Cu4CoNb (space group F-43m, cubic) by DFT (PBEsol) => atomic volume 12 Å^3/atom